Within PET-OMAD-S (machine-learned potential), CaMg₁₄Ta (space group P-6m2, no. 187) is found to have a bulk modulus of 39 GPa.
Li₂MnFeO₄ (space group P2, no. 3) was studied in PET-OMat-S (machine-learned potential), where its bulk modulus equals 112 GPa.
CoPd3 (space group Pm-3m) was studied in SevenNet-l3i5 (machine-learned potential), where its bulk modulus equals 189 GPa.
Co2Cd2N (space group Cmmm) was studied in PET-OMat-S (machine-learned potential) (remark: not the ground state), where its bulk modulus equals 97 GPa.
Within PBE, TaMo₃C₄ (space group Pm-3m, no. 221) is found to have a bulk modulus of 332 GPa.
Ge₇Sn₅ (space group R3, no. 146) was studied in GFN1-xTB (tight binding), where its bulk modulus equals 67 GPa.
As measured, unstrained HfN (rock salt, Fm-3m) has a bulk modulus of 306 GPa (from single-crystal elastic constants). HfN (space group Fm-3m) (on the lattice of InN) was studied in PBEsol, where its bulk modulus equals 181 GPa.
Within PBE, Mg5S2SeTe2 (space group I-4m2) is found to have a bulk modulus of 44 GPa.
HgMg₂SeTe₂ (space group P3m1, no. 156) was studied in SevenNet-l3i5 (machine-learned potential), where its bulk modulus equals 35 GPa.
Within PET-OMat-S (machine-learned potential), CoCuSi₂ (space group Pmn2₁, no. 31) (remark: doubtful: it relaxed to a cell whose proportions differ from the given one's by over 8%) is found to have a bulk modulus of 140 GPa.
HfWC₂ (space group P4/mmm, no. 123) (using the HfTaC₂ cell parameters) was studied in PBEsol, where its bulk modulus equals 270 GPa.
Measurements on Ge (Fd-3m) find a bulk modulus of 74.9 GPa (diamond structure, 295 K). Within PBEsol, germanium is found to have a bulk modulus of 68 GPa.
Within PBEsol, TiIrO₄ (space group Cmmm, no. 65) is found to have a bulk modulus of 261 GPa.
Within PBE, InGa₂As₃ (space group Imm2, no. 44) (using the InGa₂P₃ cell parameters) is found to have a bulk modulus of 97 GPa.
In4Te2SeS (space group P3m1) was studied in PET-MAD-S 1.6+D3(BJ) (machine-learned potential), where its bulk modulus equals 28 GPa.
In the lab, C (Fd-3m) shows a bulk modulus of 443 GPa (diamond). Within PBE+D3(BJ), carbon (space group Fd-3m, no. 227) is found to have a bulk modulus of 441 GPa.